reaction SiH3N(CH3)2* → N(CH3)2* + SiH3* on Ni-terminated δ-Ni2Si(100) (axes b < a < c) precovered with 22.9 Ni per nm², slab area 1.05 × 10⁻¹⁴ cm² per cell
functional: harmonic transition-state theory on r2SCAN+rVV10//rev-vdW-DF2
remark: the same calculation in rev-vdW-DF2 missed its lab check on clean surfaces' barriers; may include the slab's own magnetism; may be too fast, as any rise to the separated fragments isn't counted
reactive sticking coefficient at 300 °C (log10): 0.0

reaction Al(C2H5)3* → Al(C2H5)2* + C2H5* on Al-terminated Al3Ta(110) precovered with 2.9 N(CH3)2 per nm², slab area 1.4 × 10⁻¹⁴ cm² per cell
functional: harmonic transition-state theory on RPBE//rev-vdW-DF2
remark: the layer rearranges into a higher form than its reference, and a lower one may exist; any barrier to entering the layer is left out; may be too fast, as any rise to the separated fragments isn't counted
common logarithm of the reaction probability per surface collision from the gas phase at 300 °C, layer blocking not included: -21.7

reaction Ru(acac)3* → Ru(acac)2* + acac* on Al-terminated RuAl(100) precovered with 2.5 CH3 per nm², 1.61 nm² cell, acac: acetylacetonate
functional: harmonic transition-state theory on RPBE//rev-vdW-DF2
remark: any barrier to entering the layer is left out; DFT didn't follow the whole path; may be too fast, as any rise to the separated fragments isn't counted
common logarithm of the reaction probability per surface collision from the gas phase at 300 °C, layer blocking not included: -6.0

reaction Co(CO)4* → Co(CO)3* + CO* on Co/Si-terminated CoSi(100) precovered with 12.8 H per nm², slab area 1.17 × 10⁻¹⁴ cm² per cell
functional: harmonic transition-state theory on optB88-vdW//rev-vdW-DF2
remark: the same calculation in rev-vdW-DF2 missed its lab check on clean surfaces' barriers; may be too fast, as any rise to the separated fragments isn't counted; further bonds break past the saddle
common logarithm of the reaction probability per surface collision from the gas phase at 300 °C, layer blocking not included: 0.0

surface reaction Rh(CH2CHCH2)3(ads) → Rh(CH2CHCH2)2(ads) + CH2CHCH2(ads) on CO-covered Rh(111) (7.6 CO per nm²), slab area 1.57 × 10⁻¹⁴ cm² per cell
functional: harmonic transition-state theory on optB88-vdW//rev-vdW-DF2
remark: the same calculation in rev-vdW-DF2 missed its lab check on clean surfaces' barriers; the path may rise further; any barrier to entering the layer is left out; only an estimate, as no saddle converged; may be too fast, as any rise to the separated fragments isn't counted
common logarithm of the reaction probability per surface collision from the gas phase at 300 °C, layer blocking not included: 0.0

the reaction Ru(EtCp)2* → Ru(cyclo[C(CH2CH3)CCHCHCH])(EtCp)* + H* on Ru(10-15) precovered with 5.9 CO per nm², 1.69 nm² cell
functional: harmonic transition-state theory on r2SCAN+rVV10//rev-vdW-DF2
remark: the same calculation in rev-vdW-DF2 missed its lab check on clean surfaces' barriers; the barrier may be too low, as DFT didn't follow the whole path; any barrier to entering the layer is left out; may be too fast, as any rise to the separated fragments isn't counted
common logarithm of the reaction probability per surface collision from the gas phase at 300 °C, layer blocking not included: 0.0

dissociation of adsorbed MoO2I2 into adsorbed MoOI2 and O on H-precovered Mo(321) (10.8 H atoms per nm²), slab area 1.11 × 10⁻¹⁴ cm² per cell
functional: harmonic transition-state theory on RPBE//rev-vdW-DF2
remark: the layer rearranges into a higher form than its reference, and a lower one may exist; may be too fast, as any rise to the separated fragments isn't counted
common logarithm of the reaction probability per surface collision from the gas phase at 300 °C, layer blocking not included: 0.0

SiHCl3* → SiCl3* + H* on Br-precovered, Si-terminated tetragonal MoSi2(112) (6.5 Br/nm²), slab area 1.24 × 10⁻¹⁴ cm² per cell
functional: harmonic transition-state theory on r2SCAN+rVV10//rev-vdW-DF2
remark: the same calculation in rev-vdW-DF2 missed its lab check on clean surfaces' barriers; the layer has a lower arrangement that the search missed; the surface itself rearranges; counts from the reactant's rearranged layer; the top may be too high, as its layer is in a higher form than the reactant's; may be too fast, as any rise to the separated fragments isn't counted
common logarithm of the reaction probability per surface collision from the gas phase at 300 °C, layer blocking not included: -14.2

reaction Al(CH3)2Cl* → Al(CH3)Cl* + CH3* on Al-terminated γ-TiAl(110) precovered with 7.3 Br per nm², slab area 1.37 × 10⁻¹⁴ cm² per cell
functional: harmonic transition-state theory on optB88-vdW//rev-vdW-DF2
remark: the same calculation in rev-vdW-DF2 missed its lab check on clean surfaces' barriers; the layer has a lower arrangement that the search missed; the barrier may be too high, as the path starts above the reactants' lowest state; the surface itself rearranges; may include a further rebuilding of the surface; any barrier to entering the layer is left out; may be too fast, as any rise to the separated fragments isn't counted
common logarithm of the reaction probability per surface collision from the gas phase at 300 °C, layer blocking not included: -3.7

TiSi2(111) surface reaction SiCl4* → SiCl3* + Cl* (C54 structure, Si-terminated slab, 13.2 at./nm² of preadsorbed F), slab area 1.36 × 10⁻¹⁴ cm² per cell
functional: harmonic transition-state theory on r2SCAN+rVV10//rev-vdW-DF2
remark: the same calculation in rev-vdW-DF2 missed its lab check on clean surfaces' barriers; the layer has a lower arrangement that the search missed; the barrier may be too high, as the path starts above the reactants' lowest state; the surface itself rearranges; counts from the reactant's rearranged layer; the top may be too high, as its layer is in a higher form than the reactant's; the search may have missed a lower arrangement of the layer; may include a further rebuilding of the surface; the layer is metastable; may be too fast, as any rise to the separated fragments isn't counted
common logarithm of the reaction probability per surface collision from the gas phase at 300 °C, layer blocking not included: -26.0

cleavage of SiH3N(CH3)2* into SiH2N(CH3)2* + H* on a tetragonal WSi2(112) slab terminated by Si and pre-covered by 9.6 CO per nm², slab area 1.24 × 10⁻¹⁴ cm² per cell
functional: harmonic transition-state theory on RPBE//rev-vdW-DF2
remark: the layer has a lower arrangement that the search missed; the barrier may be far too high, as the path may not begin at the reactant's lowest pose; the saddle has no imaginary mode on a rigid slab; the surface itself rearranges; counts from the reactant's rearranged layer; the search may have missed a lower arrangement of the layer; may include a further rebuilding of the surface; the layer is metastable; any barrier to entering the layer is left out; may be too fast, as any rise to the separated fragments isn't counted
common logarithm of the reaction probability per surface collision from the gas phase at 300 °C, layer blocking not included: -13.7

dissociation of adsorbed IrCl(CO)3 into adsorbed Ir(CO)3 and Cl on Zn-precovered Ir(111) (15.5 Zn atoms per nm²), slab area 1.03 × 10⁻¹⁴ cm² per cell
functional: harmonic transition-state theory on RPBE//rev-vdW-DF2
remark: DFT didn't follow the whole path; may be too fast, as any rise to the separated fragments isn't counted
reactive sticking coefficient at 300 °C (log10): -5.9